Calculated properties

compound; symmetry; system; method; remark; result
amorphous oxide with a metal composition of In:Ga:Zn = 1:1:2; -; "O atom (bonded to 1 In, 1 Ga and 2 Zn; 3.07 Å from the defect) at an O vacancy (charge 0; the missing O was bonded to 1 In and 2 Ga; nearest metals Ga at 1.5 Å, Ga at 1.6 Å, In at 2.3 Å, Zn at 3.1 Å and Ga at 3.4 Å)"; r²SCAN; "such values missed their lab check; a learned potential made the glass"; "¹⁷O quadrupole coupling C_Q (eQV_zz/h) -2.06 MHz; EFG tensor asymmetry 0.89"
α-cristobalite SiO₂(101) surface with 4.9 single silanol groups per nm²; -; "Ta atom (in C10H29N4Ta; bonded to 4 N, and to O of the surface) of reacted Ta(NtBu)(NMe2)3 (turned into C10H29N4Ta (with H2 from the slab, on O)), areal coverage of 0.61 per square nanometer"; PBEsol ΔSCF on r²SCAN+rVV10 geometries; "its lab check passed, but had no case like this; its calibration, in a metal, may not carry over; other products may be lower; less sure for a transition metal in a compound"; Ta 4f7/2 core-level binding energy (CLBE, from the surface's pre-adsorption vacuum level, aligned to one measured peak) 30.04 eV
bare Mo(110); -; "reaction MoCl5 → MoCl4* + Cl* at a full inhibitor layer of ethanethiol (bound by EtSH → C2H5S* + ½ H2; 5.9 per nm²), less one molecule per cell,, 1.54 nm² cell"; r²SCAN+rVV10; "an unconfirmed saddle; the inhibitors move aside, over an unknown barrier"; Bader charge of the reacting Cl atom at the transition state -0.64 e
antipolar orthorhombic (Pbca) HfO2 with Si on 18.8% of the cation sites; -; stress-free, one quasi-random Hf26Si6O64 cell; r²SCAN+rVV10; "not checked against measurements; the monoclinic phase is strongly distorted"; ΔE relative to the monoclinic phase 89.0 meV per formula unit
amorphous InGaZnO₄ with a surface OH density of 6.9 nm⁻²; -; "F atom (bonded to Si; F-Si 1.63 Å; one of 2 alike) of intact adsorbed SiF4, areal coverage of 0.86 per square nanometer"; HSE06 ΔSCF on r²SCAN+rVV10 geometries; "not checked against measurements; one small patch, and a learned potential made the glass; the surface is metastable, as it has a lower form; a bond of the surface opens"; ΔEB(F 1s) relative to Si-bonded F in SiF₄ gas -4.03 eV
tetragonal (P42/nmc) Hf0.5Zr0.5O2 with Al on 6.25% of the cation sites, Sc on 6.25% of the cation sites and compensating vacancies on 3.12% of the O sites; -; stress-free, one quasi-random Hf14Zr14Al2Sc2O62 cell; GGA-PBEsol; "the same calculation in r2SCAN+rVV10 missed its lab check; a more distorted form of the stress-free polar phase is lower; the tetragonal cell is distorted, and is tetragonal only on average"; ΔE relative to the polar Pca2_1 phase -25.7 meV per formula unit
cubic copper; #225; (100) cleavage through a layer of substitutional Sb on Cu sites, Sb areal density 3.92 nm⁻², i.e. 1 per 4 in-plane primitive cells, uncharged cell, interlayer spacing 1.79 Å at the cut; r²SCAN+rVV10 on r²SCAN geometries; not checked against measurements; "change in unrelaxed cleavage energy per Sb atom with respect to the pristine crystal -1.48 eV; maximum traction under rigid separation (estimated at the r2SCAN peak-traction opening) 19.6 GPa; estimated change in peak cohesive stress (σ_max − σ_max,pure)/σ_max,pure at the r2SCAN peak-traction opening -22.4 %"
C54 TiSi2(001) with one adsorbed S atom per cell; -; 157 Å² surface cell, with a the shortest axis and c the longest; r²SCAN; the bare face reconstructs in this cell; "mean Si-S bond length between added atoms and substrate 2.25 angstrom; mean Ti-S bond length between added atoms and substrate 2.73 angstrom"
reaction Ru(Me-amd)2(CO)* → Ru(Me-amd)(CO)* + Me-amd* on Ru(10-11); -; Me-amd: N,N'-dimethylacetamidinate; harmonic transition-state theory on rev-vdW-DF2; "this method missed its lab check on barriers; close to its periodic image, so may depend on the cell's size"; lg(k_rev/s⁻¹) at 300 °C, site-normalised, unit coverages 3.4
clean Si(111)-2×2 with adatoms; -; "reaction NH3(g) → NH2* + H* (dissociative adsorption; NH2 goes to the Si adatom and H to the Si rest atom) at an adatom and the nearest rest atom (bare Si and bare Si), 1.54 nm² cell"; transition-state theory on HSE06-D3(BJ)//r²SCAN+rVV10; "r2SCAN+rVV10 missed its lab check on barriers; a spin crossing wasn't calculated; its electronic state is in doubt; the surface has already gained unpaired spins"; "log10 surface reaction rate constant (s⁻¹, from the adsorbed state, 400 °C) 8.3; log10 surface reaction rate constant (s⁻¹, from the adsorbed state, 600 °C) 9.2; log10 surface reaction rate constant (s⁻¹, from the adsorbed state, 800 °C) 9.8; log10 surface reaction rate constant (s⁻¹, from the adsorbed state, 1000 °C) 10.3"
pristine (111) face of Cu₂O; -; ordered monolayer of the carboxylic acid C13H10O2 (R-COOH → RCOO* + H*, R = biphenyl-4-yl, H* on a surface anion), packing density 4.84 molecules/nm², 3 per supercell; rev-vdW-DF2; "this kind of calculation missed its lab check; a non-stoichiometric surface may be more stable; not every molecule is bonded to the surface; protons moved, so the layer isn't quite the equation's product; includes a rearrangement of the surface"; monolayer thickness (top atom of the uncoated surface to top atom of the molecules, excluding H) 10.8 angstrom
interfacial nitrogen interstitial in coincidence-matched CoSi₂(111)/Ti(0001) with the CoSi₂ slab terminated by Si; -; 1 solute per 0.86 nm², 7:12 surface unit cell match, twist angle 10.9°, Ti strain -2.2% and -2.2%; RPBE; "not checked against measurements; an idealized interface, with no sites tried inside the Ti; the partner has distorted; the interface was relaxed in a higher electronic state"; interstitial segregation energy from bulk CoSi₂ at the lowest-energy segregation site (negative if exothermic) -5.15 eV
atomic F adsorbed on Si-terminated Mo3Si(110); -; -; rev-vdW-DF2; -; "adsorption-induced change in zero-point energy 0.05 eV; q_ads (Bader) -0.88 e; adsorption-induced work function change at a coverage of one adsorbate per 1.35 nm² 0.25 eV; harmonic ν_max of the adsorbate 590 cm⁻¹"
cubic InAg₂Mg; #225; r2SCAN-relaxed structure; HSE06 + Boltzmann transport with a constant mean free path; "not checked against measurements; the lattice has imaginary phonons at 295 K in one or more functionals"; "transverse orbital magnetoresistance Δρ/ρ at Bλ = 100 T nm (averaged over three axes) 1.1 %; transverse orbital magnetoresistance Δρ/ρ at Bλ = 1000 T nm (averaged over three axes) 26 %; longitudinal Lorentz-force magnetoresistance Δρ/ρ0 (three-axis mean, B × mean free path = 100 T nm) 0.55 %; longitudinal Lorentz-force magnetoresistance Δρ/ρ0 (three-axis mean, B × mean free path = 1000 T nm) 17 %"
gaseous GaH2(NMe3); -; name: dihydrido(trimethylamine)gallium; binary-encounter-Bethe (BEB) theory on Hartree-Fock orbitals with an ωB97M-V threshold; not checked against measurements; "Maxwellian-averaged ionization rate coefficient at an electron temperature of 2 eV 1.3e-15 m³/s; Maxwellian-averaged ionization rate coefficient at an electron temperature of 3 eV 5.7e-15 m³/s; Maxwellian-averaged ionization rate coefficient at an electron temperature of 5 eV 2.5e-14 m³/s; Maxwellian-averaged ionization rate coefficient at an electron temperature of 10 eV 1.1e-13 m³/s"
the gas-phase protolysis MoBr4 + HI → MoBr3I + HBr; -; -; CCSD(T)//ωB97X-D3(BJ); the same calculation in ωB97M-V missed its lab check on transition metals' reaction enthalpies; molar reaction enthalpy ΔrH at T = 298 K -5.4 kJ/mol
free-standing β-Ga₂O₃ (001) slab (C2/m phase) with 6 cation layers; -; indexing cell 12.2 × 3.0 × 5.8 Å, surface cell 2×1, H₂O coverage per face: 5 per 37 Å²; r²SCAN+rVV10; "not checked against measurements; some molecules are loosely bound and turn easily; sensitive to the arrangement of H; the k-mesh can miss a band edge"; "mean IE of the two faces 8.21 eV; electron affinity E_vac − EC (avg. of both sides) 5.00 eV; theoretical band gap (counting any surface states) 3.21 eV"
the gas-phase addition RuOF4 + NH3 → Ru(NH2)(OH)F4; -; -; PBE0-D3(BJ)//ωB97X-D3(BJ); "not checked against measurements; spin-contaminated"; molar reaction enthalpy ΔrH at T = 298 K -34.7 kJ/mol
gas-phase reaction BiEt2 → BiEt + Et; -; -; r²SCAN-D4//PBE0-D3(BJ); not checked against measurements; bond dissociation enthalpy (BDE) at 298 K 135.1 kJ/mol
isolated neutral Mg–Te diatomic system; -; lowest of the calculated electronic states; scalar-relativistic r²SCAN; -; "energy of the HOMO with the atoms 0.2 Å apart -2.43 eV; energy of the HOMO with the atoms 0.25 Å apart -2.41 eV; energy of the HOMO with the atoms 0.3 Å apart -5.45 eV; energy of the HOMO with the atoms 0.35 Å apart -2.24 eV; energy of the HOMO with the atoms 0.45 Å apart -1.91 eV; energy of the HOMO with the atoms 0.5 Å apart -2.65 eV"
gas-phase reaction Mo(NtBu)2H(StBu) → Mo(NtBu)2 + tBuSH; -; -; PBE0-D3(BJ); -; "size of the imaginary frequency along the reaction coordinate at the transition state 479 cm⁻¹; Mo-H distance of the breaking bond at the TS 2.400 angstrom; Mo-S distance of the breaking bond at the TS 2.546 angstrom; S···H separation in the TS structure for the nascent bond 1.387 angstrom"
Nb_Se point defect in suspended monolayer 2H-WSe₂; -; -; HSE; "a lower bound, as the guest's own compounds aren't counted; not checked against measurements"; "E_form of the neutral defect, W-rich, Nb reference: bcc bulk 3.24 eV; E_form of the neutral defect, Se-rich, Nb reference: bcc bulk 4.21 eV"
gas-phase reaction W(vinyl)F5 → WF5 + vinyl; -; -; r²SCAN-D4//PBE0-D3(BJ); not checked against measurements; bond dissociation enthalpy (BDE) at 298 K 247.4 kJ/mol
hcp Ru(0001) / 14.3 O atoms per nm² / CsCl-type RuAl(110) junction; -; bottom → top, 15:8 surface cells, ε_max = 2%, close-packed rows ∥; PBEsol + Landauer transport; "the same calculation in r2SCAN missed its lab check on sharp joins of pure metals; an idealized interface; may not be converged; its magnetic state is unsure; a lower structure may exist"; "spin-up specific resistance 4.52 fΩ m²; spin-down RA product 4.52 fΩ m²"
formation of adsorbed hydrogen and iodine atoms from adsorbed HI on silicon-terminated hexagonal MoSi₂(101̄1); -; -; rev-vdW-DF2; "not checked against measurements; the surface itself rearranges"; ΔE_rxn (species adsorbed separately) -1.68 eV
adsorbed CH₂OH on Si/Ti-terminated Ti₅Si₃(0001); -; -; rev-vdW-DF2; the program warned about an electronic state; "shortest C-Ti distance (adsorbate C, surface Ti) 2.32 angstrom; shortest O-Ti distance (adsorbate O, surface Ti) 2.11 angstrom; longest C–H bond in the adsorbed species 1.13 angstrom; r(C–O) within the adsorbate 1.50 angstrom; r(O–H) within the adsorbate 0.98 angstrom"
bare Rh(111) slab; -; "surface Rh atom (bonded to 9 Rh; level with the surface's top heavy atom; one of 16 alike)"; r²SCAN+rVV10; -; "smallest bonded Rh–Rh distance 2.65 angstrom; d_max(Rh–Rh) 2.68 angstrom"
Pd2Si; P-62m; free-standing 0.47 nm diameter [2-1-10] nanowire, 8 atoms per repeat, as Pd5Si3; RPBE on rescaled r²SCAN geometries; "this method missed its lab check on elements' work functions; partly reconstructed from the ideal cut"; Φ 4.04 eV
gaseous bis(acetylacetonato)zinc (Zn(acac)2); -; "C atom (bonded to O and 2 C; one of 4 alike), isolated molecule"; r²SCAN ΔSCF on r²SCAN+rVV10 geometries; its lab check passed, but lacked some of these elements; "binding energy Eb of the carbon 1s level with respect to the vacuum level on a scale anchored to one measured peak 292.45 eV; C 1s binding energy shift relative to C bonded to 4 H in gas-phase CH₄ 1.61 eV; initial-state C 1s chemical shift referenced to C bonded to 4 H atoms in the free CH₄ molecule 2.95 eV; core-hole screening part of the C 1s CLS relative to C coordinated to 4 H in an isolated CH₄ molecule -1.34 eV"
4H-carborundum; -; Mn dopant on a Si site, 4H polytype, charge +1, spin 1, on the hexagonal site of Si, about C3v symmetry, nucleus: C with 3 Si at 1.90 Å and 1 Mn at 1.92 Å, 1.92 Å from the atom with the most spin, mean of 4 alike; DD-PBE0 on HSE06 geometries; may be spin-contaminated; "¹³C Fermi contact term a -21.3 MHz; axial component b of the carbon-13 hyperfine tensor (A∥ = a + 2b) -3.77 MHz; local spin population from Voronoi analysis -0.108 electrons"
gas-phase ion-pair dissociation e⁻ + TiF₄(OH₂) → TiF₃(OH₂)⁺ + F⁻ + e⁻; -; -; r²SCAN-D4//ωB97X-D3(BJ); not checked against measurements; thermodynamic threshold energy at 0 K 9.70 eV
a free-standing (010) film of 6 cation layers cut from polar orthorhombic (Pca21) HfO2; -; polar axis c, with 3 H2O taken up on each face per 26 Å² cell; HSE06 on r²SCAN+rVV10 geometries; the same calculation in r2SCAN+rVV10 missed its lab check; "surface energy per unit area (mean of both faces, relative to the crystal and free H2O at 0 K) -0.34 J/m²; adsorption energy per H₂O relative to the bare film (negative if favorable) -1.243 eV"